Compound & Case & Method & Nearest-neighbour C_ads–Ru_surf distance [Å] & Nearest-neighbour H_ads–Ru_surf distance [Å] & r_max(C–H), adsorbate-internal bonds [Å] \\
\hline
CH2 adsorbed on Ru(0001) precovered with 1.3 PhEt per nm² & 1.59 nm² cell, PhEt: ethylbenzene & rev-vdW-DF2 & 2.06 & 1.80 & 1.23 \\